First-principles data

dissociation of adsorbed cyclo[C(O)CCH2CHCHCCHCH] into cyclo[C(O)CCHCHCHCCHCH]* and H* on Rh(100) | rev-vdW-DF2 | length of the breaking C-H bond in the transition state 1.59 angstrom | rigid-slab imaginary frequency at the first-order saddle point, given as a positive number 747 1/cm | net charge on the adsorbate at the saddle point (Bader partitioning) -0.78 e | ZPVE correction to the forward barrier height -0.19 eV
CH2C(C)O* → CH2CC* + O*, Al/Cu-terminated η2-CuAl(001), axes b < c < a | harmonic transition-state theory on optB88-vdW//rev-vdW-DF2 (remark: the same calculation in rev-vdW-DF2 missed its lab check on barriers; the surface itself rearranges) | log10 k_fwd (s⁻¹) at 200 °C 1.7 | log10 k_fwd (s⁻¹) at 300 °C 3.8 | log10 k_fwd (s⁻¹) at 400 °C 5.2 | log10 of the reverse rate constant in s⁻¹ at 300 °C, per site at unit coverages 0.9
bare θ-TaN(0001), ending in Ta, ordered monolayer of the phosphonic acid C4H11O3P (R-PO(OH)2 → RPO3H* + ½ H2, R = butyl), 4.48 molecules per nm², 1 per cell | optB88-vdW on rev-vdW-DF2 geometries (remark: not checked against measurements; noisy by about 0.05 eV) | work function of the bare surface 5.27 eV
amorphous HfO2 film on amorphous In3GaZn2O8, In atom (bonded to 1 H at 1.83 Å and 4 O at 2.02 to 2.19 Å; bonded to the added H; 1.3 Å into the amorphous In3GaZn2O8 from the interface) at an O vacancy with added 2 H (charge +2; 1.3 Å into the amorphous In3GaZn2O8 from the interface) in a stack | HSE06 ΔSCF (remark: atoms' shifts narrowly missed their lab check; one small model of the interface) | E_B − ⟨E_B⟩ for In 3d (average taken inside the amorphous In3GaZn2O8 without the defect) 0.50 eV
C (space group Fd-3m, cubic), substitutional S dopant complexed with a native C interstitial, charge +2, C1 symmetry, local vibrational mode: the 3rd highest of 3 found about its light atoms, mostly of atoms other than the defect's C | DFT (r2SCAN) | ¹²C→¹³C isotope shift of the harmonic frequency for the defect's C atom -3.6 1/cm
amorphous HfO2 on amorphous InGaZnO4, O atom (bonded to 3 Hf at 2.06 to 2.24 Å; 1.9 Å into the amorphous HfO2 from the interface) in a stack | r2SCAN ΔSCF on HSE06 geometries (remark: atoms' shifts narrowly missed their lab check; one small model of the interface) | ΔE_B(O 1s) referenced to the average line position inside the a-HfO2 layer 0.30 eV
non-crystalline As2Se3, reaction Se-Se + H2O → Se-OH + H-Se of one molecule with one Se-Se bond, at one 2.31 Å bond picked as typical, with the attacked Se bonded to 1 Se and 1 As, and the leaving Se to 1 Se and 1 As at an angle of 103° to the bond, with the molecule beside it, before it reacts | r2SCAN+rVV10 (remark: a learned potential made the glass) | d(Se_attacked–Se_leaving) 2.32 angstrom | Se(attacked)–O(molecule) distance 3.30 angstrom | separation between the incoming molecule's O and the transferred H 0.98 angstrom | distance between the leaving Se and the transferred H 3.34 angstrom
the aqueous cleavage of the Si-N bond of Si(NH2)3-NHSiH3 (a cluster model of silicon nitride) by water (helped by H3PO4), 3 further explicit waters, etchant at 1 mol/L, associative path | ωB97M-V/SMD//B3LYP-D4 (remark: this method missed its lab check; the change with temperature is unreliable; probably overstates the barrier, as another protonated group would leave first; a lower path may exist; ωB97M-V's Si-N barriers are far below those from measured etch rates) | Gibbs free energy of activation ΔG‡ at 80 °C for the greatest climb from the reactants or any previously reached minimum 36.5 kJ/mol | base-10 logarithm of the per-bond Eyring rate in s⁻¹ at 80 °C and an etchant concentration of 1 mol L⁻¹ 7.5 | Gibbs free energy of activation ΔG‡ at 160 °C for the greatest climb from the reactants or any previously reached minimum 37.5 kJ/mol | base-10 logarithm of the per-bond Eyring rate in s⁻¹ at 160 °C and an etchant concentration of 1 mol L⁻¹ 8.4
α-quartz SiO2 (space group P3_221, trigonal), Zr-for-Si substitution complexed with an O vacancy, global-minimum configuration found for each charge state | DD-r2SCAN (remark: not checked against measurements) | relaxation volume of the defect with charge 0 16.3 Å^3 | dE_f/dε for biaxial strain in the (001) plane, tension positive, q = 0 -67 meV/% | strain sensitivity of the defect formation energy under [100] uniaxial tensile stress, signed minimum over orientations (q = 0) -63 meV/% | strain derivative of the defect formation energy for uniaxial stress along [100] (tensile strain positive), charge state 0, maximum over defect orientations 12 meV/%
NbSi2 (space group P6_222, hexagonal), vacancy-mediated Mg diffusion, substitutional on the Si site, paired with V_Si | RPBE on r2SCAN geometries (remark: the same calculation in r2SCAN missed its lab check) | E_a for diffusion at constant c_v 0.74 eV
non-crystalline In–Ga–Zn oxide with [In]:[Ga]:[Zn] = 1:3:6, Ga atom (neighbours O at 1.79, 1.84, 1.84 and 1.89 Å; nearest metal Ga at 3.00 Å; 3.64 Å from the defect) at an O vacancy (charge +2; the missing O was bonded to 1 Ga and 3 Zn; nearest metals Zn at 1.7 Å, Ga at 2.3 Å, Ga at 2.6 Å, Zn at 2.8 Å and Zn at 2.8 Å) | HSE06 ΔSCF on r2SCAN geometries (remark: not checked against measurements; a learned potential made the glass; includes a lasting rearrangement of the glass; without the cell's charged background, about 0.2 eV higher per unit of positive charge) | Ga 2p core-level binding energy shift relative to the Ga average in the defect-free film -0.18 eV
N vacancy near the interface of Si3N4 deposited on the polar faces of Al0.25Ga0.75N, 5.0 Å into the amorphous Si3N4 from interface 1, the metal face, (0001), of Al0.25Ga0.75N against Si3N4, total charge +1, reaction: among the atoms of the N vacancy + H2, a step that breaks Si-N, Si-N and H-H and forms H-Si, N-Si, Si-H, Si-H and Si-N | HISS (remark: one path at one site in one model; a more direct path may be much lower; the top is that of the reactants' approach, before the bond breaks; not checked against measurements) | barrier for the forward reaction 0.59 eV | E_a,rev 3.99 eV